Calculations on the Σ3 asymmetric tilt grain boundary with (441) and (225) boundary planes about the [1-10] axis in CsCl-type IrAl with r2SCAN + Landauer transport (remark: this method missed its lab check on pure metals' clean boundaries; may not be converged) yield a Sharvin-corrected specific resistance of 8.63 fΩ m², a mean reflection coefficient for electrons arriving from the (441) grain of 72.7 %, a mean reflection coefficient for electrons arriving from the (225) grain of 73.0 % and a G/A (Landauer) of 0.08439 ×10¹⁵ S/m².
With B3LYP-D4/C-PCM with no outer waters, we obtain for aqueous [BiCl(H2O)7]²⁺ (dodecahedral, singlet) a bond distance d(O–H) for the H with the most positive atomic charge of 0.972 Å, a ZPE of 441.7 kJ mol⁻¹ and a number of atoms directly bonded to the bismuth atom of 8.
Calculations on the reaction tmm* → CH2C(CH)CH2* + H* on Ru(10-11) (tmm: trimethylenemethane) with RPBE//rev-vdW-DF2 (remark: not checked against measurements) yield a reaction energy with each species adsorbed separately of -0.05 eV.
With r2SCAN ΔSCF on r2SCAN+rVV10 geometries, we obtain for a surface Si atom (bonded to 3 Si, and to N of the adsorbate; 0.3 Å below the adsorbate-free surface's top heavy atom) beside the adsorbed product of the step HfCp(NMe2)3 → Hf(C5H5)(NMe2)2* + NMe2* on p(2×2) asymmetric-dimer reconstruction of clean Si(100) (coverage 0.85 per nm²) (remark: its lab check passed, but had no case like this; the product may have lower forms) a Si 2p3/2 core-electron binding energy (CEBE) from the adsorbate-free substrate's vacuum level on a scale anchored to one measured line of 104.94 eV, a Si 2p3/2 core-level shift with respect to the substrate line of 0.70 eV, a Si 2p3/2 BE shift from the substrate line (initial-state part only) of 0.58 eV and a screening component of the substrate-referenced silicon 2p3/2 binding-energy shift of 0.12 eV.
Calculations on N2 adsorbed on Hf/N-terminated HfN(100) with r2SCAN+rVV10//rev-vdW-DF2 (remark: the same calculation in rev-vdW-DF2 missed its lab check on binding energies; the program warned about an electronic state) yield a Gibbs free energy change on adsorption (harmonic) at 200 °C and 10 Pa of 0.27 eV, a Gibbs free energy change on adsorption (harmonic) at 300 °C and 10 Pa of 0.48 eV and a Gibbs free energy change on adsorption (harmonic) at 400 °C and 10 Pa of 0.69 eV.
Calculations on an O vacancy (charge +1; the missing O was bonded to 2 Ga and 1 Zn; nearest metals Ga at 1.7 Å, Ga at 1.8 Å, Zn at 3.3 Å, Ga at 3.9 Å and In at 3.9 Å) in low-density amorphous structure of InGaZnO₄ at 5.24 grams per cubic centimetre with HSE06 on r2SCAN geometries (remark: not checked against measurements; a learned potential made the glass; this form is never the stable one in HSE06) yield an RMS field spread σ_B of the whole In, Ga and H EPR hyperfine pattern about its center of gravity of 76.1 mT, a square root of the second central moment of the full EPR spectrum due to In, Ga and H hyperfine interactions without the nucleus contributing most of 13.8 mT and a spin-density participation ratio normalised to a cell of about 170 atoms of 0.034.
With transition-state theory on rev-vdW-DF2//r2SCAN+rVV10, we obtain for the reaction [C4H9S]* + HfCp(NMe2)3 → NMe2* + [C4H9S]Hf(C5H5)(NMe2)2* (HfCp(NMe2)3 = (cyclopentadienyl)tris(dimethylamido)hafnium) at a full inhibitor layer of diethyl sulfide (bound by Et2S → C4H9S* + ½ H2; 2.7 per nm²) on clean Cu(111) (1.48 nm² cell, gas at 10 Pa) (remark: not checked against measurements; an unconfirmed saddle; with estimated vibrations) a log10(k/s⁻¹) from the adsorbed state at 250 °C of -7.8.
Calculations on a Hf atom (bonded to 1 H at 1.90 Å and 7 O at 2.00 to 2.73 Å; bonded to the added H; 1.1 Å into the amorphous HfO2 from the interface) at interstitial H (charge -1; 0.1 Å into the amorphous HfO2 from the interface) in a stack of amorphous HfO₂/amorphous Al₂O₃ heterostructure with PBEsol ΔSCF on HSE06 geometries (remark: atoms' shifts narrowly missed their lab check; one small model of the interface; includes a wider rearrangement of the stack; the frozen core made Hf's shifts 21% too large in test molecules) yield a Hf 4f CLS vs. the same atom with the defect absent of -0.58 eV, an initial-state contribution to the Hf 4f core-level shift relative to the same atom without the defect of -0.53 eV and a ΔE_B^final(Hf 4f), screening term only, vs. the same atom without the defect of -0.05 eV.
Calculations on substitutional O at the Si site 4.2 Å below the Ru/Si-terminated CsCl-type RuSi(110) surface (O relaxes off the site) with rev-vdW-DF2 (remark: this method missed its lab check on pure metals) yield a substitutional formation energy E_f (μ_O from gaseous H₂O minus H₂, μ_Si from bulk solid Si) of 3.45 eV.
Calculations on the gas-phase reaction Ta(NtBu)(NMe2)3 + NH3 → Ta(NtBu)(NH2)(NMe2)2 + HNMe2 with transition-state theory on PBE0-D3(BJ) (remark: not checked against measurements; the barrier from the reactants' complex may be much higher) yield a base-10 logarithm of the per-molecule reaction rate in s⁻¹ at 200 °C and p(co-reactant) = 100 Pa of -0.8, a base-10 logarithm of the per-molecule reaction rate in s⁻¹ at 300 °C and p(co-reactant) = 100 Pa of -0.2 and a base-10 logarithm of the per-molecule reaction rate in s⁻¹ at 400 °C and p(co-reactant) = 100 Pa of 0.2.
With hybrid DFT (HSE06), we obtain for Sb at a substitutional site next to a single vacancy in diamond-cubic germanium [Fd-3m, No. 227] (net spin 2 μB at charge -1 and 1 μB at charge -2) (remark: the spin is unsure; depends on the cell's size) a (1-/2-) double acceptor level above the valence band of 0.36 eV and a (1-/2-) double acceptor level below the conduction band of 0.43 eV.
With hybrid DFT (HSE06), we obtain for interstitial In in anatase TiO2 [I41/amd] (in the lowest form on its migration path) (remark: not checked against measurements) a relaxation volume for q = +3, E_F at the VBM of 25.2 Å3 and a relaxation volume at charge +3, Fermi level at the bottom of the conduction band of 24.6 Å3.
Calculations on aqueous [MnF2(H2O)4] (octahedral, sextet) with B3LYP-D4/C-PCM with 12 explicit outer waters yield a mean bond length ⟨Mn–F⟩ of 2.115 Å, an average Mn–OH₂ bond length of 2.253 Å, a count of donated hydrogen bonds to outer-sphere water of 7 and a number of H-bonds accepted from outer-shell waters of 6.
Calculations on CHF3 adsorbed on α-quartz SiO2(0001) with 9.7 geminal silanols per nm² (coverage 0.70 per nm², intact) with rev-vdW-DF2//r2SCAN+rVV10 (remark: the same calculation in r2SCAN+rVV10 missed its lab check) yield an adsorption energy (negative if bound) of -0.20 eV.
Calculations on the WSe₂(1L)/In₂S₃(1L) stack (polar In₂S₃, α-In₂Se₃ prototype) (2×2 on √3×√3 cells, rotated by 30°, the polar layer strained to fit, the polar layer's dipole towards WSe2, which lies on its fourfold side) with HSE06 on r2SCAN+rVV10 geometries (remark: not checked against measurements) yield a VBO (WSe₂ − polar layer) of 0.457 eV, an E_VBM(WSe₂) − E_vac(below the polar layer) of -7.215 eV, a conduction band offset of WSe₂ relative to the polar layer of 0.283 eV and a vacuum-aligned CBM of WSe₂ (vacuum reference below the polar layer) of -5.180 eV.
Calculations on the reaction BH2I* → BH2* + I* on Mo(321) with harmonic transition-state theory on RPBE//rev-vdW-DF2 (remark: no saddle was found on the path) yield a lg(k_rev/s⁻¹) at 300 °C, site-normalised, unit coverages of 0.0 and a common logarithm of the reaction probability per molecule striking the surface from the gas at 300 °C of 0.0.
Calculations on the gas-phase reaction Ni(PMe3)3 → Ni(PMe3)2 + PMe3 with a collision-limit estimate on ωB97M(2)//PBE0-D3(BJ) (remark: not checked against measurements) yield a log10 of the upper-bound first-order rate constant (s⁻¹) in the high-pressure limit at 200 °C of -0.5, a log10 of the upper-bound first-order rate constant (s⁻¹) in the high-pressure limit at 300 °C of 2.7 and a log10 of the upper-bound first-order rate constant (s⁻¹) in the high-pressure limit at 400 °C of 5.0.
Calculations on a surface Ir atom (bonded to 9 Ir, and to B of the adsorbate; 1.2 Å below the adsorbate-free surface's top heavy atom) beside reacted BH3 (split into B (on Ir and O), 2 × H (on Ir) and OH (with O from the slab, with no bond to the surface)) on Ir(111) surface with a 1/4 ML (2×2) oxygen overlayer in fcc hollow sites (coverage 0.98 per nm²) with r2SCAN ΔSCF on r2SCAN+rVV10 geometries (remark: its lab check passed, but had no case like this; other products may be lower) yield an Ir 4f7/2 core-electron binding energy (CEBE) from E_F on a scale anchored to one measured line of 60.46 eV, an Ir 4f7/2 core-level shift with respect to the substrate line of -0.35 eV, an Ir 4f7/2 BE shift from the substrate line (initial-state part only) of -0.43 eV and a screening component of the substrate-referenced iridium 4f7/2 binding-energy shift of 0.08 eV.
With ωB97X-D3(BJ), we obtain for the transition state of the gas-phase oxidative addition Ru(chd)(CO)2 + SiH2Cl2 → Ru(SiH2Cl)(chd)Cl(CO)2 (singlet path; chd: 1,3-cyclohexadiene) a length of the Si-Cl bond being cleaved of 2.17 Å, a Si-Cl Mayer bond order (breaking bond) of 0.84, an interatomic distance R(Ru-Si) of the incipient bond of 2.67 Å, a Mayer bond index for the forming Ru-Si bond of 0.36, an interatomic distance R(Ru-Cl) of the incipient bond of 2.46 Å and a Mayer bond index for the forming Ru-Cl bond of 0.48.
Calculations on the gas-phase dissociative electron attachment e⁻ + RuOBr3 → RuOBr2⁻ + Br with ωB97M-V//ωB97X-D3(BJ) (remark: not checked against measurements) yield a thermochemical threshold E_th(0 K) of -1.52 eV.
Calculations on gaseous GaCl(NMe2)2 with PBE0-D3(BJ) yield a permanent electric dipole moment of 2.58 D, an ε_HOMO of -6.14 eV, a computed ε_LUMO − ε_HOMO of 5.68 eV, a zero-point vibrational energy of 434.5 kJ mol⁻¹, a S⦵(298 K) of 458 J/(mol K) and a harmonic ν̃ of the most intense IR band of 2981 cm⁻¹.
Calculations on Al in place of Hf at the head-to-tail 90° domain wall on (011) in polar orthorhombic (Pca21) HfO2 (a twin that exchanges b and c, by the operation (a,c,b), charge -1, defect at (0, 0, 0) of the non-polar parent's cell, one defect per 74 Å² of wall, wall moving with oxygen staying in its cation tetrahedron) with HSE06 on r2SCAN+rVV10 geometries (remark: not checked against measurements) yield an activation energy for motion of an equal area of pristine domain wall of 0.060 eV.
Calculations on an O atom (of a hydroxyl; neighbours Zn at 2.03 Å (which has 4 O), In at 2.36 Å (6 O), In at 2.39 Å (6 O); H at 0.969 Å; 0.97 Å from the defect) at interstitial H (charge +1; as a hydroxyl; nearest metals Zn at 2.4 Å, In at 2.7 Å, Ga at 2.8 Å, In at 2.8 Å and Zn at 3.0 Å) in amorphous In-Ga-Zn-O (In:Ga:Zn = 5:1:3) with LAK with a full core hole on r2SCAN geometries (remark: such values missed their lab check; a learned potential made the glass) yield an O K-edge NEXAFS onset shift referenced to the same atom without the defect of 1.65 eV and a shift in the center of gravity of the O K-edge absorption relative to the same atom without the defect of 0.31 eV.
With CCSD(T)//ωB97X-D3(BJ), we obtain for the gas-phase dissociative electron attachment e⁻ + CoMe(CO) → Co(CO) + CH3⁻ (remark: not checked against measurements) a thermochemical threshold E_th(0 K) of 2.76 eV.
With LAK on r2SCAN geometries, we obtain for an O atom (bonded to 4 In; 2.65 Å from the defect) at an O vacancy holding two H (charge +2; as one H on metal and a hydroxyl; the missing O was bonded to 3 In and 1 Ga; nearest metals In at 2.2 Å, In at 2.2 Å, In at 2.3 Å, Ga at 2.4 Å and In at 3.1 Å) in amorphous In-Ga-Zn-O (In:Ga:Zn = 4:1:1) (remark: such values missed their lab check; a learned potential made the glass) a ¹⁷O quadrupole coupling constant (C_Q) of 2.77 MHz.
Calculations on the product complex of the gas-phase protolysis Co(tmeda)Cl2 + HI → Co(tmeda)ClI + HCl (quartet; tmeda: tetramethylethylenediamine) with r2SCAN-D4//ωB97X-D3(BJ) (remark: not checked against measurements) yield an enthalpy relative to the separated reactants at 298 K of -48.7 kJ mol⁻¹.
With CCSD(T)//ωB97X-D3(BJ), we obtain for cleavage of the GeCl₃–F bond in gas-phase GeFCl₃ (remark: not checked against measurements) a BDE at 0 K of 5.22 eV.
Calculations on an isolated pair of neutral Ca and Ag atoms (lowest electronic state found, head-on collision, by centre-of-mass energy) with scalar-relativistic MP2 (remark: not checked against measurements) yield an apsis of the collision at 1000 eV of 0.592 Å and an apsis of the collision at 3000 eV of 0.4033 Å.
With CCSD(T)//PBE0-D3(BJ), we obtain for the gas-phase reaction N2 → 2 N (remark: not checked against measurements) a molar enthalpy of reaction at 298 K of 920.9 kJ mol⁻¹.
Calculations on an O atom (bonded to 1 In and 2 Ga at 1.84 to 2.17 Å) in a-In-Ga-O (cation ratio In:Ga = 1:1) (defect-free, quenched sample 1) with LAK on r2SCAN geometries (remark: such values missed their lab check; a learned potential made the glass) yield a ¹⁷O quadrupole coupling constant (C_Q) of 4.35 MHz.
With r2SCAN+rVV10, we obtain for HCl on clean TiC(100) (coverage 0.82 per nm², reacted: split into Cl (on Ti) and H (on C), 1 Cl-H bond opened) (remark: this method missed its lab check) a reactive adsorption energy from the gas (negative if exothermic) of -1.62 eV.
With scalar-relativistic PBE0, we obtain for an isolated pair of neutral K and Ti atoms (lowest electronic state found, relative to the separate atoms) (remark: not checked against measurements) an interatomic potential energy U(r) at r = 1.8 Å of 3.911 eV, an interatomic potential energy U(r) at r = 2 Å of 1.860 eV, an interatomic potential energy U(r) at r = 2.2 Å of 0.870 eV, an interatomic potential energy U(r) at r = 2.4 Å of 0.295 eV, an interatomic potential energy U(r) at r = 2.6 Å of -0.082 eV and an interatomic potential energy U(r) at r = 2.8 Å of -0.326 eV.